Relaxed structures from a DFT study of the aqueous oxidation of the Si-Si bond of SiF-Si at a corner of a ten-atom cage cut from silicon and capped with H, as on a (111) face (a cluster model of silicon) by H2O2 with NH3; 3 further explicit waters, its parts already together, multistep oxidation

They can include metastable forms and fragments. Learned potentials proposed many of the starting structures.

The reactants' complex (1 F, 26 H, 1 N, 5 O and 10 Si atoms, singlet), relaxed in B3LYP-D4 in a continuum of water:
43
pbc="F F F"
F 1.403 -1.56 -2.097
Si 0.403 -1.585 -0.768
Si 0.18 -3.824 -0.096
Si -1.231 -3.897 1.78
Si -3.327 -3.026 1.178
Si -3.095 -0.788 0.505
Si -2.196 0.424 2.303
Si -0.052 -0.387 2.81
Si -0.27 -2.621 3.501
Si 1.363 -0.284 0.935
Si -1.674 -0.667 -1.365
O 1.977 4.063 -1.038
O 1.576 4.536 -2.342
N -0.354 3.387 0.001
O 2.87 0.603 -3.247
O 0.759 2.284 -3.562
O 3.929 2.169 -1.28
H 1.523 -4.374 0.235
H -0.395 -4.62 -1.215
H -1.378 -5.314 2.219
H -3.906 -3.838 0.073
H -4.254 -3.094 2.341
H -4.428 -0.232 0.132
H -2.15 1.876 1.986
H -3.072 0.238 3.493
H 0.548 0.423 3.909
H 1.064 -3.183 3.85
H -1.132 -2.682 4.713
H 2.707 -0.822 1.284
H 1.521 1.118 0.47
H -1.483 0.751 -1.781
H -2.258 -1.421 -2.508
H 1.073 3.804 -0.596
H 1.293 3.699 -2.811
H -0.289 3.082 0.974
H -1.034 4.15 -0.024
H -0.762 2.61 -0.523
H 2.489 -0.197 -2.845
H 3.297 1.092 -2.5
H 0.03 1.908 -3.046
H 1.5 1.627 -3.476
H 3.209 2.838 -1.153
H 4.025 1.736 -0.418

The products' complex (1 F, 26 H, 1 N, 5 O and 10 Si atoms, singlet), relaxed in B3LYP-D4 in a continuum of water:
43
pbc="F F F"
F 2.278 -2.339 -0.107
Si 1.036 -1.105 0.284
Si -0.303 -1.973 -1.448
Si -0.261 -0.54 -3.309
Si 1.961 0.052 -3.786
Si 2.834 1.454 -2.12
Si 1.506 3.38 -2.004
Si -0.633 2.762 -1.27
Si -1.574 1.365 -2.905
Si -0.65 1.651 0.806
Si 2.765 0.488 0.026
O -2.348 -0.026 4.244
O -0.266 0.064 0.672
N -2.577 -1.261 1.716
O -1.171 -3.689 2.158
O 0.371 -0.212 4.023
O 0.887 -1.795 1.85
H -1.733 -2.092 -1.032
H 0.114 -3.323 -1.928
H -0.834 -1.231 -4.504
H 2.037 0.751 -5.101
H 2.783 -1.188 -3.9
H 4.231 1.837 -2.483
H 2.113 4.35 -1.048
H 1.401 4.058 -3.327
H -1.48 3.986 -1.129
H -1.73 2.142 -4.169
H -2.938 0.932 -2.485
H -2.046 1.722 1.325
H 0.216 2.352 1.793
H 4.097 -0.121 0.303
H 2.629 1.639 0.969
H -1.357 -0.025 4.194
H -3.452 -1.184 1.192
H -1.802 -0.793 1.204
H -2.66 -0.805 2.653
H -2.308 -2.258 1.843
H -2.603 0.908 4.23
H -1.12 -4.303 1.409
H 0.804 0.639 3.857
H 0.564 -0.756 3.22
H -0.393 -3.097 2.052
H 1.614 -2.412 2.031

An intermediate (1 F, 26 H, 1 N, 5 O and 10 Si atoms, singlet), relaxed in B3LYP-D4 in a continuum of water:
43
pbc="F F F"
F -2.028 1.905 -0.994
Si -0.766 0.826 -0.701
Si -0.574 -1.029 -2.146
Si 1.644 -1.778 -2.369
Si 2.621 -1.98 -0.247
Si 2.836 0.132 0.747
Si 4.034 1.579 -0.653
Si 2.808 1.823 -2.633
Si 2.869 -0.271 -3.683
Si 0.575 2.366 -2.112
Si 0.698 1.017 1.162
O -1.889 -0.048 0.482
O -3.154 -0.494 -0.105
N -1.229 -2.391 1.814
O -2.299 -1.467 4.254
O -2.83 0.878 2.88
O -4.846 1.359 1.015
H -1.382 -2.209 -1.718
H -1.054 -0.663 -3.513
H 1.633 -3.121 -3.024
H 1.765 -2.846 0.617
H 3.955 -2.64 -0.349
H 3.544 -0.014 2.055
H 4.203 2.89 0.037
H 5.398 1.038 -0.921
H 3.472 2.837 -3.509
H 4.271 -0.747 -3.856
H 2.254 -0.204 -5.04
H -0.086 2.574 -3.444
H 0.637 3.744 -1.521
H 0.856 2.469 1.477
H 0.216 0.374 2.421
H -1.413 -1.54 1.226
H -3.783 0.212 0.196
H -1.698 -3.206 1.407
H -1.602 -2.2 2.773
H -0.22 -2.573 1.855
H -3.129 -1.869 4.549
H -2.556 -0.597 3.862
H -2.373 0.601 2.046
H -2.312 1.623 3.222
H -4.261 1.389 1.804
H -4.803 2.25 0.634
